compound; symmetry; theory; DOS effective mass md* of the conduction band [m0]; electron effective density of states (Nc) at 300 K [cm⁻³]; spacing of the two lowest conduction bands in the spin channel of the CBM [eV]; energy offset to the CBM of the other spin channel [eV]; mh* [m0]; hole DOS effective mass [m0]
RbMgVBr6; C2, #5; r2SCAN+U+rVV10; 4.7; 2.5e+20; 1.26; 1.25; 13; 9.4